harmonic transition-state theory on rev-vdW-DF2 gives the elementary step SiH3Cl* → SiH2Cl* + H* on the Si-precovered (15.8 per nm²) Si-terminated PtSi(011) surface, axes b < a < c (1.58 nm² cell) (remark: this method missed its lab check on clean surfaces' barriers; the search may have missed a lower arrangement of the layer) a log10 of the forward rate constant in s⁻¹ (200 °C) of 6.0, a log10 of the forward rate constant in s⁻¹ (300 °C) of 6.9, a log10 of the forward rate constant in s⁻¹ (400 °C) of 7.6 and a log10 of the reaction probability per collision from the gas (300 °C) of -5.1.
harmonic transition-state theory on RPBE//rev-vdW-DF2 predicts that the reaction Ru(cymene)(chd)* → Ru(cyclo[C(CH(CH2)(CH3))CHCHC(CH3)CHCH])(chd)* + H* on Ru(10-15) precovered with 5.9 CO per nm² (1.69 nm² cell, chd: 1,3-cyclohexadiene, cymene: p-cymene) (remark: an adsorbate's ring lies on the surface, and has nearly left its metal; may be too fast, as any rise to the separated fragments isn't counted; the reactant is unbound in this method, so this means little) has a log10 of the forward rate constant in s⁻¹ (200 °C) of 1.4, a log10 of the forward rate constant in s⁻¹ (300 °C) of 3.4 and a log10 of the forward rate constant in s⁻¹ (400 °C) of 4.8.
harmonic transition-state theory on optB88-vdW//rev-vdW-DF2 predicts that the reaction Cu(hfac)(cod)* → Cu(cyclo[CCH2CH2CHCHCH2CH2CH])(hfac)* + H* on Al-terminated θ-CuAl2(001) precovered with 3.8 CH3 per nm² (1.83 nm² cell, cod: 1,5-cyclooctadiene, hfac: hexafluoroacetylacetonate) (remark: the same calculation in rev-vdW-DF2 missed its lab check on clean surfaces' barriers; the surface itself rearranges; a bond is so stretched that an adsorbate may be little more than its pieces; an adsorbed state may be short-lived; it may split as it lands; the search may have missed a lower arrangement of the layer; the barrier may be too low, as DFT didn't follow the whole path; may be too fast, as any rise to the separated fragments isn't counted) has a log10 of the forward rate constant in s⁻¹ (200 °C) of -0.9, a log10 of the forward rate constant in s⁻¹ (300 °C) of 1.4 and a log10 of the forward rate constant in s⁻¹ (400 °C) of 3.1.
harmonic transition-state theory on RPBE//rev-vdW-DF2 gives CH2CHCC(ads) → CHCHCC(ads) + H(ads) on Ti5Si3(0001) with mixed Si/Ti termination (remark: the program warned about an electronic state) a log10 of the forward rate constant in s⁻¹ (200 °C) of 1.7, a log10 of the forward rate constant in s⁻¹ (300 °C) of 3.6, a log10 of the forward rate constant in s⁻¹ (400 °C) of 5.0 and a log10 of the backward rate constant in s⁻¹ (300 °C, per site at unit coverages) of -2.2.
harmonic transition-state theory on rev-vdW-DF2 predicts that the reaction cyclo[C(CH3)(NCH3)N(CH3)SiH]* → SiHC(CH3)(NCH3)2* on Ni/Si-terminated NiSi(010) (axes b < a < c) (remark: this method missed its lab check on barriers) has a log10 of the forward rate constant in s⁻¹ (200 °C) of 10.6, a log10 of the forward rate constant in s⁻¹ (300 °C) of 11.1, a log10 of the forward rate constant in s⁻¹ (400 °C) of 11.4 and a log10 of the backward rate constant in s⁻¹ (300 °C) of 9.5.
harmonic transition-state theory on RPBE//rev-vdW-DF2 predicts that the reaction cyclo[C(CH2CH3)(O)CHCCCH]* → CH3CH2C(O)CHCCCH* on Ir(100) has a log10 of the forward rate constant in s⁻¹ (200 °C) of 5.2, a log10 of the forward rate constant in s⁻¹ (300 °C) of 6.7, a log10 of the forward rate constant in s⁻¹ (400 °C) of 7.8 and a log10 of the backward rate constant in s⁻¹ (300 °C) of 2.6.
harmonic transition-state theory on optB88-vdW//rev-vdW-DF2 gives the reaction SiHCl3* → SiHCl2* + Cl* on Si-terminated NbSi2(10-12) precovered with 3.9 N(CH3)2 per nm² (1.53 nm² cell) (remark: the same calculation in rev-vdW-DF2 missed its lab check on clean surfaces' barriers; the barrier may be too low, as DFT didn't follow the whole path) a log10 of the forward rate constant in s⁻¹ (200 °C) of -1.0, a log10 of the forward rate constant in s⁻¹ (300 °C) of 1.4, a log10 of the forward rate constant in s⁻¹ (400 °C) of 3.1 and a log10 of the reaction probability per collision from the gas (300 °C, if the layer doesn't block it) of -10.1.
harmonic transition-state theory on optB88-vdW//rev-vdW-DF2 predicts that the reaction Zr(N(CH3)2)4* → Zr(CH3NCH2)(N(CH3)2)3* + H* on Al-terminated D023-ZrAl3(110) (remark: the same calculation in rev-vdW-DF2 missed its lab check on barriers; the barrier may be too low, as DFT didn't follow the whole path) has a log10 of the forward rate constant in s⁻¹ (200 °C) of 5.7, a log10 of the forward rate constant in s⁻¹ (300 °C) of 7.0, a log10 of the forward rate constant in s⁻¹ (400 °C) of 7.9, a log10 of the backward rate constant in s⁻¹ (300 °C, per site at unit coverages) of 3.3 and a log10 of the reaction probability per collision from the gas (300 °C) of 0.0.
harmonic transition-state theory on rev-vdW-DF2 gives the reaction Ni(dmap)2* → Ni(dmap)* + dmap* on Al-terminated NiAl(100) (dmap: 1-dimethylamino-2-propoxide) (remark: this method missed its lab check on barriers; a bond is so stretched that an adsorbate may be little more than its pieces) a log10 of the forward rate constant in s⁻¹ (200 °C) of 11.1, a log10 of the forward rate constant in s⁻¹ (300 °C) of 11.4 and a log10 of the forward rate constant in s⁻¹ (400 °C) of 11.6.
harmonic transition-state theory on optB88-vdW//rev-vdW-DF2 predicts that the reaction Hf(N(CH3)2)3(Cp)* → Hf(N(CH3)2)2(Cp)* + N(CH3)2* on Hf/N-terminated HfN(100) (remark: the same calculation in rev-vdW-DF2 missed its lab check on barriers; only an estimate, as no saddle converged) has a log10 of the forward rate constant in s⁻¹ (200 °C) of 12.1, a log10 of the forward rate constant in s⁻¹ (300 °C) of 12.1, a log10 of the forward rate constant in s⁻¹ (400 °C) of 12.1, a log10 of the backward rate constant in s⁻¹ (300 °C, per site at unit coverages) of 0.9 and a log10 of the reaction probability per collision from the gas (300 °C) of 0.0.
harmonic transition-state theory on r²SCAN+rVV10//rev-vdW-DF2 gives the reaction Ti(N(CH3)2)CpN* → Ti(N(CH3)2)(Cp)* + N* on N/Ti-terminated TiN(100) (remark: the same calculation in rev-vdW-DF2 missed its lab check on barriers) a log10 of the forward rate constant in s⁻¹ (200 °C) of -17.6, a log10 of the forward rate constant in s⁻¹ (300 °C) of -12.2, a log10 of the forward rate constant in s⁻¹ (400 °C) of -8.3 and a log10 of the backward rate constant in s⁻¹ (300 °C, per site at unit coverages) of 10.6.
harmonic transition-state theory on rev-vdW-DF2 predicts that the elementary step SiCl4* → SiCl3* + Cl* on the Si-terminated (111) surface of CoSi2 at a preadsorbed Si coverage of 16.1 nm⁻² (1.12 nm² cell) (remark: this method missed its lab check on clean surfaces' barriers; may be too fast, as any rise to the separated fragments isn't counted) has a log10 of the forward rate constant in s⁻¹ (200 °C) of 4.5, a log10 of the forward rate constant in s⁻¹ (300 °C) of 5.9, a log10 of the forward rate constant in s⁻¹ (400 °C) of 6.8 and a log10 of the reaction probability per collision from the gas (300 °C) of -6.9.
harmonic transition-state theory on optB88-vdW//rev-vdW-DF2 gives PtF6(ads) → PtF5(ads) + F(ads) on the Pt(111) surface (remark: the same calculation in rev-vdW-DF2 missed its lab check on barriers) a log10 of the forward rate constant in s⁻¹ (200 °C) of 4.1, a log10 of the forward rate constant in s⁻¹ (300 °C) of 5.7, a log10 of the forward rate constant in s⁻¹ (400 °C) of 6.9, a log10 of the backward rate constant in s⁻¹ (300 °C, per site at unit coverages) of 2.6 and a log10 of the reaction probability per collision from the gas (300 °C) of 0.0.
harmonic transition-state theory on optB88-vdW//rev-vdW-DF2 gives SiH2Cl2* → SiH2Cl* + Cl* on Co/Si-terminated CoSi(100) with 0.6 iPr-dad per nm² (1.56 nm² cell, iPr-dad: 1,4-diisopropyl-1,4-diazabutadiene) (remark: the same calculation in rev-vdW-DF2 missed its lab check on clean surfaces' barriers; an adsorbed state may be short-lived; the barrier may be far too high, as the path may not begin at the reactant's lowest pose) a log10 of the forward rate constant in s⁻¹ (200 °C) of 7.5, a log10 of the forward rate constant in s⁻¹ (300 °C) of 8.4 and a log10 of the forward rate constant in s⁻¹ (400 °C) of 9.1.
harmonic transition-state theory on optB88-vdW//rev-vdW-DF2 predicts that the reaction Ru(EtCp)2* → Ru(cyclo[C(CHCH3)CHCHCHCH])(EtCp)* + H* on Al-terminated RuAl(100) precovered with 6.2 CH3 per nm² (1.61 nm² cell) (remark: the same calculation in rev-vdW-DF2 missed its lab check on clean surfaces' barriers; may be too fast, as any rise to the separated fragments isn't counted) has a log10 of the forward rate constant in s⁻¹ (200 °C) of -3.1, a log10 of the forward rate constant in s⁻¹ (300 °C) of -0.3, a log10 of the forward rate constant in s⁻¹ (400 °C) of 1.8 and a log10 of the reaction probability per collision from the gas (300 °C, if the layer doesn't block it) of -10.2.
harmonic transition-state theory on optB88-vdW//rev-vdW-DF2 predicts that the reaction Ta((CH3)3CN)(HN(CH3)2)(N(CH3)2)2N* → Ta((CH3)3CN)(N(CH3)2)2N* + HN(CH3)2* on N-terminated ε-TaN(10-11) (remark: the same calculation in rev-vdW-DF2 missed its lab check on barriers) has a log10 of the forward rate constant in s⁻¹ (200 °C) of 9.6, a log10 of the forward rate constant in s⁻¹ (300 °C) of 10.3, a log10 of the forward rate constant in s⁻¹ (400 °C) of 10.8 and a log10 of the backward rate constant in s⁻¹ (300 °C, per site at unit coverages) of -5.5.
harmonic transition-state theory on rev-vdW-DF2 predicts that the reaction HI* + O* → OH* + I* on Mo/Si-terminated tetragonal MoSi2(110) (remark: this method missed its lab check on barriers) has a log10 of the forward rate constant in s⁻¹ (200 °C, per site at unit coverages) of 12.7, a log10 of the forward rate constant in s⁻¹ (300 °C, per site at unit coverages) of 12.6, a log10 of the forward rate constant in s⁻¹ (400 °C, per site at unit coverages) of 12.5 and a log10 of the backward rate constant in s⁻¹ (300 °C, per site at unit coverages) of 7.3.
harmonic transition-state theory on r²SCAN+rVV10//rev-vdW-DF2 predicts that the reaction Ti(N(CH3)2)3(Cp)* → Ti(N(CH3)2)3* + (Cp)* on Si-terminated C54-TiSi2(111) precovered with 2.8 (Cp) per nm² (1.82 nm² cell) (remark: the same calculation in rev-vdW-DF2 missed its lab check on clean surfaces' barriers; may be too fast, as any rise to the separated fragments isn't counted) has a log10 of the forward rate constant in s⁻¹ (200 °C) of -18.7, a log10 of the forward rate constant in s⁻¹ (300 °C) of -13.5, a log10 of the forward rate constant in s⁻¹ (400 °C) of -9.8 and a log10 of the reaction probability per collision from the gas (300 °C, if the layer doesn't block it) of -25.3.
harmonic transition-state theory on optB88-vdW//rev-vdW-DF2 gives the reaction HCOO* → CO2* + H* on Rh(100) (remark: the same calculation in rev-vdW-DF2 missed its lab check on barriers) a log10 of the forward rate constant in s⁻¹ (200 °C) of 6.3, a log10 of the forward rate constant in s⁻¹ (300 °C) of 7.3, a log10 of the forward rate constant in s⁻¹ (400 °C) of 8.1 and a log10 of the backward rate constant in s⁻¹ (300 °C, per site at unit coverages) of 7.4.
harmonic transition-state theory on rev-vdW-DF2 gives the reaction H2* → 2 H* on Al-terminated Al3Ta(110) precovered with 21.5 H per nm² (1.4 nm² cell) (remark: this method missed its lab check on clean surfaces' barriers; the barrier may be too high, as the path starts above the reactants' lowest state; the layer rearranges into a higher form than its reference, and a lower one may exist; the layer is metastable) a log10 of the forward rate constant in s⁻¹ (200 °C) of -3.3, a log10 of the forward rate constant in s⁻¹ (300 °C) of -0.9, a log10 of the forward rate constant in s⁻¹ (400 °C) of 0.7 and a log10 of the reaction probability per collision from the gas (300 °C, if the layer doesn't block it) of -13.0.
harmonic transition-state theory on optB88-vdW//rev-vdW-DF2 predicts that the reaction SiH4* → SiH3* + H* on Si-terminated tetragonal WSi2(112) precovered with 4.0 N(CH3)2 per nm² (1.24 nm² cell) (remark: the same calculation in rev-vdW-DF2 missed its lab check on clean surfaces' barriers) has a log10 of the forward rate constant in s⁻¹ (200 °C) of 2.4, a log10 of the forward rate constant in s⁻¹ (300 °C) of 3.9, a log10 of the forward rate constant in s⁻¹ (400 °C) of 4.9, a log10 of the backward rate constant in s⁻¹ (300 °C, per site at unit coverages) of 0.3 and a log10 of the reaction probability per collision from the gas (300 °C, if the layer doesn't block it) of -7.3.
harmonic transition-state theory on r²SCAN+rVV10//rev-vdW-DF2 predicts that the Langmuir–Hinshelwood step MoO2Cl2* + Si* → MoO2Cl* + SiCl* on Si-precovered (8.9 Si per nm²), Si-terminated Mo3Si(110) (1.35 nm² cell) (remark: the same calculation in rev-vdW-DF2 missed its lab check on clean surfaces' barriers; an adsorbed state may be short-lived; the surface itself rearranges; the layer rearranges into a higher form than its reference, and a lower one may exist; a lower path, on which other bonds change too, may exist; may be too fast, as any rise to the separated fragments isn't counted; further bonds break past the saddle) has a log10 of the forward rate constant in s⁻¹ (200 °C, per site at unit coverages) of 3.1, a log10 of the forward rate constant in s⁻¹ (300 °C, per site at unit coverages) of 4.8 and a log10 of the forward rate constant in s⁻¹ (400 °C, per site at unit coverages) of 5.9.
harmonic transition-state theory on RPBE//rev-vdW-DF2 predicts that Ni(CH2CHCH2)2(ads) → Ni(CH2CHCH2)(CH2CCH2)(ads) + H(ads) on NiSi2(111) (Si termination, Ni precoverage 15.6 nm⁻²) (1.15 nm² cell) (remark: an adsorbed state may be short-lived; may be too fast, as any rise to the separated fragments isn't counted) has a log10 of the forward rate constant in s⁻¹ (200 °C) of 3.3, a log10 of the forward rate constant in s⁻¹ (300 °C) of 4.9 and a log10 of the forward rate constant in s⁻¹ (400 °C) of 6.1.
harmonic transition-state theory on r²SCAN+rVV10//rev-vdW-DF2 gives *CHCC → *CCC + *H on Mo5Si3(110) (Si-terminated) (remark: the same calculation in rev-vdW-DF2 missed its lab check on barriers) a log10 of the forward rate constant in s⁻¹ (200 °C) of 3.0, a log10 of the forward rate constant in s⁻¹ (300 °C) of 4.8, a log10 of the forward rate constant in s⁻¹ (400 °C) of 6.0 and a log10 of the backward rate constant in s⁻¹ (300 °C, per site at unit coverages) of 2.7.
harmonic transition-state theory on r²SCAN+rVV10//rev-vdW-DF2 gives the cleavage of cyclo[C(CH3)(SiH3)CHCHCHCH]* to cyclo[C(CH3)(SiH2)CHCHCHCH]* + H* on HfSi(210), Si termination, with axis lengths b < c < a (remark: the same calculation in rev-vdW-DF2 missed its lab check on barriers) a log10 of the forward rate constant in s⁻¹ (200 °C) of 11.4, a log10 of the forward rate constant in s⁻¹ (300 °C) of 11.5, a log10 of the forward rate constant in s⁻¹ (400 °C) of 11.7, a log10 of the backward rate constant in s⁻¹ (300 °C, per site at unit coverages) of 12.7 and a log10 of the reaction probability per collision from the gas (300 °C) of 0.0.
harmonic transition-state theory on optB88-vdW//rev-vdW-DF2 predicts that the reaction SiN(CH3)2* → N(CH3)2* + Si* on Ru/Si-terminated CsCl-type RuSi(110) precovered with 14.4 Si per nm² (0.97 nm² cell) (remark: the same calculation in rev-vdW-DF2 missed its lab check on clean surfaces' barriers; the surface itself rearranges) has a log10 of the forward rate constant in s⁻¹ (200 °C) of 1.5, a log10 of the forward rate constant in s⁻¹ (300 °C) of 3.4 and a log10 of the forward rate constant in s⁻¹ (400 °C) of 4.7.
harmonic transition-state theory on RPBE//rev-vdW-DF2 gives the reaction Ni(CH2CHCH2)2* → Ni(CH2CHCH2)* + CH2CHCH2* on Ni-terminated δ-Ni2Si(100) (axes b < a < c) precovered with 22.9 Ni per nm² (1.05 nm² cell) (remark: close to its periodic image, so may depend on the cell's size; an adsorbed state may be short-lived; no saddle, as the path falls straight to the products; may be too fast, as any rise to the separated fragments isn't counted) a log10 of the forward rate constant in s⁻¹ (200 °C) of 10.5, a log10 of the forward rate constant in s⁻¹ (300 °C) of 10.9 and a log10 of the forward rate constant in s⁻¹ (400 °C) of 11.1.
harmonic transition-state theory on r²SCAN+rVV10//rev-vdW-DF2 predicts that the reaction CH3N(C)CH2CNCH* → CH3N(C)CH2CNC* + H* on Co(0001) (remark: the same calculation in rev-vdW-DF2 missed its lab check on barriers; its magnetic state may differ from rev-vdW-DF2's) has a log10 of the forward rate constant in s⁻¹ (200 °C) of 9.1, a log10 of the forward rate constant in s⁻¹ (300 °C) of 9.9, a log10 of the forward rate constant in s⁻¹ (400 °C) of 10.4 and a log10 of the backward rate constant in s⁻¹ (300 °C, per site at unit coverages) of 7.9.
harmonic transition-state theory on RPBE//rev-vdW-DF2 gives the reaction Mo(PhEt)2* → Mo(PhEt)* + PhEt* on Mo(110) precovered with 0.6 PhEt per nm² (1.75 nm² cell, PhEt: ethylbenzene) (remark: the path may rise further; only an estimate, as no saddle converged; may be too fast, as any rise to the separated fragments isn't counted; the reactant is unbound in this method, so this means little) a log10 of the forward rate constant in s⁻¹ (200 °C) of 0.1, a log10 of the forward rate constant in s⁻¹ (300 °C) of 2.3 and a log10 of the forward rate constant in s⁻¹ (400 °C) of 3.9.
harmonic transition-state theory on optB88-vdW//rev-vdW-DF2 gives the reaction Sc(acac)3* → Sc(acac)2* + acac* on Al/Sc-terminated Al3Sc(111) precovered with 15.3 Al per nm² (2.03 nm² cell, acac: acetylacetonate) (remark: the same calculation in rev-vdW-DF2 missed its lab check on clean surfaces' barriers; the surface itself rearranges; an adsorbed state may be short-lived; the barrier may be far too high, as the path may not begin at the reactant's lowest pose; DFT didn't follow the whole path; may be too fast, as any rise to the separated fragments isn't counted) a log10 of the forward rate constant in s⁻¹ (200 °C) of 6.6, a log10 of the forward rate constant in s⁻¹ (300 °C) of 7.9 and a log10 of the forward rate constant in s⁻¹ (400 °C) of 8.8.
harmonic transition-state theory on r²SCAN+rVV10//rev-vdW-DF2 gives the reaction HiPr-amd* → iPr-amd* + H* on Al/Cu-terminated η2-CuAl(001) (axes b < c < a) (HiPr-amd: N,N'-diisopropylacetamidine, iPr-amd: N,N'-diisopropylacetamidinate) (remark: the same calculation in rev-vdW-DF2 missed its lab check on barriers; the barrier may be far too high, as the path may not begin at the reactant's lowest pose) a log10 of the forward rate constant in s⁻¹ (200 °C) of 5.3, a log10 of the forward rate constant in s⁻¹ (300 °C) of 6.9, a log10 of the forward rate constant in s⁻¹ (400 °C) of 8.0, a log10 of the backward rate constant in s⁻¹ (300 °C, per site at unit coverages) of 0.9 and a log10 of the reaction probability per collision from the gas (300 °C) of 0.0.
harmonic transition-state theory on r²SCAN+rVV10//rev-vdW-DF2 predicts that the reaction Cu(hfac)(vtms)* + O* → Cu(vtms)* + CF3C(O)2CHC(CF3)O* on Cu(111) (hfac: hexafluoroacetylacetonate, vtms: vinyltrimethylsilane, SiC5H12) (remark: the same calculation in rev-vdW-DF2 missed its lab check on barriers; only an estimate, as no saddle converged) has a log10 of the forward rate constant in s⁻¹ (200 °C, per site at unit coverages) of 5.5, a log10 of the forward rate constant in s⁻¹ (300 °C, per site at unit coverages) of 6.6, a log10 of the forward rate constant in s⁻¹ (400 °C, per site at unit coverages) of 7.4 and a log10 of the backward rate constant in s⁻¹ (300 °C, per site at unit coverages) of 6.9.